DFT results

Task: estimate the DFT-r2SCAN result for Nb3VRu2 (Cmmm).
Answer: volume 15.7 Å³ per atom

Q: What does r2SCAN+rVV10 give for CsTlIn₂I₈ (R-3, no. 148)?
A: The theoretical direct band gap with SOC is 2.62 eV.

Q: What does DFT-r2SCAN give for Sr6Ca3Ir (Cmcm)?
A: The DOS at the Fermi level is 0.84 per eV per atom.

Q: What does r2SCAN shifted to the HSE06 gap give for GaGeF₅ (Immm, no. 71)?
A: The refractive index along the a axis at 589 nm is 1.64, the refractive index nb at 589 nm is 1.61 and the index of refraction for c-polarized light (589 nm) is 1.64.

Q: What does DFT-r2SCAN give for Cs₂SiH₅F (I4mm, no. 107)?
A: The mh (∥ ab) is 3.0 mₑ and the effective hole mass along the crystallographic c axis is 2.8 mₑ.

Task: estimate the r2SCAN+U result for NiGaF6 (R-3).
Answer: distance between the nearest gallium and fluorine atoms 1.89 angstrom and distance between the nearest nickel and fluorine atoms 1.90 angstrom

Task: estimate the DFT-r2SCAN result for Mg₂Au₂In (P4/mbm, no. 127).
Answer: mean Mg Bader volume 6.1 Å^3, mean Au Bader volume 30.4 Å^3 and mean In Bader volume 24.5 Å^3

Q: What does r2SCAN+rVV10 give for K₂BaCeSe₄ (P2/m, no. 10)?
A: The average electron effective mass is 21.00 mₑ.

Task: estimate the r2SCAN+rVV10 result for C₁₂H₁₂AgK₅N₂O₂₂S₄ (P-1, no. 2).
Answer: B0 30 GPa

Q: What does DFT-r2SCAN give for Hf₄MoS (C2/m, no. 12)?
A: The G is 64.4 GPa, the Young modulus is 166 GPa, the lateral contraction ratio ν is 0.29, the crystal density is 11.7 g/cm^3, the incompressibility K is 131 GPa and the universal anisotropy index (5G_V/GR + KV/KR − 6) is 0.17.

Task: estimate the DFT-r2SCAN result for V₆RhGe (Pm-3, no. 200).
Answer: Drude plasma energy ħΩ_p 2.92 eV, square root of the mean-square Fermi velocity 1.95 ×10⁵ m/s and ρλ 12.7 ×10⁻¹⁶ Ω m²

Task: estimate the DFT-r2SCAN result for Pd₃B (P6₃22, no. 182).
Answer: B NQCC (absolute value) 0.061 MHz and highest B NQR frequency 0.030 MHz